* Sb₂Te₃ (antimony(III) telluride), lattice Sb atom given an initial recoil energy, tetradymite-type (R-3m), 6-fold Te coordination of the PKA, 140 atoms, 0 K, r2SCAN+rVV10 lattice constants, PKA launched ~3° from the bond vector to one neighbour, 3° from the nearest PKA→neighbour bond vector, polar angle 54° from c, passing 0.1 Å from the Te atom 3.0 Å along its path: r2SCAN molecular dynamics (remark: not checked against measurements) threshold displacement energy for any permanent damage 13.7 eV, threshold displacement energy for Frenkel pair formation (not necessarily involving the struck atom) 13.7 eV